Simulation summary

We ran DFT-PBEsol on Li2CaLa3Co3Cu3 in C2 (remark: doubtful: the cell and its end members may not have kept one structure) and found that its formation energy referenced to the Amm2 phases of CaLaCoCu and LiLaCoCu is 8.353 meV per atom.